DFT results

Compound	Space group	Theory	Result
SrAgAl2	#63	r2SCAN	Ag–Al nearest-neighbor distance 2.62 Å; Sr–Ag nearest-neighbor distance 3.23 Å
InWO4F	#12	r2SCAN	W–O nearest-neighbor distance 1.77 Å; In–F nearest-neighbor distance 2.10 Å
Tl5OCl2F	#36	r2SCAN+rVV10	Tl–O nearest-neighbor distance 2.30 Å; Tl–F nearest-neighbor distance 2.47 Å; Tl–Cl nearest-neighbor distance 2.97 Å
Rh2PtIn3	#164	r2SCAN	Rh–In nearest-neighbor distance 2.75 Å; Pt–In nearest-neighbor distance 2.80 Å
FrKAuSb	#11	r2SCAN+rVV10	Au–Sb nearest-neighbor distance 2.65 Å; K–Sb nearest-neighbor distance 3.62 Å; Fr–Au nearest-neighbor distance 3.69 Å
Ta5Mn4Co	#123	r2SCAN	Ta–Mn nearest-neighbor distance 2.63 Å; Ta–Co nearest-neighbor distance 2.66 Å
CaCu2Ga5	Immm	r2SCAN	Cu–Ga nearest-neighbor distance 2.39 Å; Ca–Cu nearest-neighbor distance 3.16 Å
pentavanadium octasulfide	#2	r2SCAN	V–S nearest-neighbor distance 2.24 Å
Ti3O5(SO3)	#1	r2SCAN+U	S–O nearest-neighbor distance 1.52 Å; Ti–O nearest-neighbor distance 1.79 Å
Ti2Mn3Ge	#194	r2SCAN	Mn–Mn nearest-neighbor distance 2.37 Å; Mn–Ge nearest-neighbor distance 2.51 Å; Ti–Ge nearest-neighbor distance 2.89 Å
NaAg2AuCl8	#10	r2SCAN+rVV10	Au–Cl nearest-neighbor distance 2.31 Å; Ag–Cl nearest-neighbor distance 2.45 Å; Na–Cl nearest-neighbor distance 2.64 Å
Ca2Mg3Ni2	#12	r2SCAN	Mg–Ni nearest-neighbor distance 2.62 Å; Ca–Ni nearest-neighbor distance 2.95 Å
CeYSeS	R3m	r2SCAN	Y–S nearest-neighbor distance 2.74 Å; Ce–S nearest-neighbor distance 2.88 Å; Y–Se nearest-neighbor distance 2.92 Å
La8PdCu2	#12	r2SCAN	La–Cu nearest-neighbor distance 2.86 Å; La–Pd nearest-neighbor distance 3.10 Å
BaPdGaSn	R3m	r2SCAN	Pd–Ga nearest-neighbor distance 2.61 Å; Pd–Sn nearest-neighbor distance 2.78 Å; Ba–Ga nearest-neighbor distance 3.44 Å
Ba3Zn2Sn3	#63	r2SCAN	Zn–Sn nearest-neighbor distance 2.85 Å; Ba–Sn nearest-neighbor distance 3.45 Å; Ba–Zn nearest-neighbor distance 3.46 Å
Rb2SrCdI6	R-3	r2SCAN+rVV10	Cd–I nearest-neighbor distance 2.98 Å; Sr–I nearest-neighbor distance 3.24 Å; Rb–I nearest-neighbor distance 3.62 Å
ScTiGa	#129	r2SCAN	Ti–Ga nearest-neighbor distance 2.76 Å; Sc–Ga nearest-neighbor distance 2.84 Å
Pd2Pt4Sn	#1	r2SCAN	Pt–Pt nearest-neighbor distance 2.72 Å; Pd–Pd nearest-neighbor distance 2.75 Å; Pt–Sn nearest-neighbor distance 2.75 Å; Pd–Sn nearest-neighbor distance 2.76 Å
CrFePt14	#123	r2SCAN	Cr–Pt nearest-neighbor distance 2.73 Å; Fe–Pt nearest-neighbor distance 2.73 Å; Pt–Pt nearest-neighbor distance 2.73 Å
ordered Sr0.5Ca1.5Si	#26	r2SCAN	Ca–Si nearest-neighbor distance 2.97 Å; Sr–Si nearest-neighbor distance 3.23 Å
Sc2RhAl3	#166	r2SCAN	Rh–Al nearest-neighbor distance 2.61 Å; Sc–Al nearest-neighbor distance 3.03 Å
Ta6Nb5Sb	#71	r2SCAN	Ta–Nb nearest-neighbor distance 2.79 Å; Nb–Nb nearest-neighbor distance 2.84 Å; Nb–Sb nearest-neighbor distance 2.90 Å
ScMgZrZn	#216	r2SCAN	Mg–Zr nearest-neighbor distance 2.97 Å; Sc–Mg nearest-neighbor distance 2.97 Å; Sc–Zn nearest-neighbor distance 2.97 Å
CsFeSbF6	#1	r2SCAN+U	Fe–F nearest-neighbor distance 1.91 Å; Sb–F nearest-neighbor distance 2.01 Å; Cs–F nearest-neighbor distance 2.94 Å
Ni2MnSi	#119	r2SCAN	Ni–Mn nearest-neighbor distance 2.50 Å; Ni–Si nearest-neighbor distance 2.50 Å
Y2NiPt3Ga4	#115	r2SCAN	Ni–Ga nearest-neighbor distance 2.45 Å; Pt–Ga nearest-neighbor distance 2.45 Å; Y–Pt nearest-neighbor distance 3.12 Å
Fr3Cu2Cl8	#12	r2SCAN+rVV10	Cu–Cl nearest-neighbor distance 2.19 Å; Fr–Cl nearest-neighbor distance 3.53 Å
Na3Fe2SnO6	#5	r2SCAN+U	Fe–O nearest-neighbor distance 2.05 Å; Sn–O nearest-neighbor distance 2.08 Å; Na–O nearest-neighbor distance 2.34 Å
MnRh3In2	#65	r2SCAN	Mn–Rh nearest-neighbor distance 2.66 Å; Rh–In nearest-neighbor distance 2.72 Å
V5W3O20	#2	r2SCAN+U	V–O nearest-neighbor distance 1.59 Å; W–O nearest-neighbor distance 1.73 Å
Zr2Rh5InB2	P4/mbm	r2SCAN	Rh–B nearest-neighbor distance 2.21 Å; Zr–B nearest-neighbor distance 2.67 Å; Rh–In nearest-neighbor distance 2.73 Å